Computed values

manganese disulfide (MnS2) (Fmm2, No. 42) by r²SCAN+D3(BJ) → density of states within about 0.2 eV of the Fermi level 0.572 states/eV per atom, mean Fermi velocity 2.924 10⁵ m/s, spin polarisation near the Fermi level -50.11 %, largest spin moment on one atom 2.351 μB [experiment: MnS2 (Pa-3): ordered moment = 5 μB (for Mn, 4.2 K)]